Calculated properties

1. W₂ZrMoSe₈, freestanding sheet: GFN1-xTB (tight binding) average in-plane Young's modulus Y2D 66.51 N/m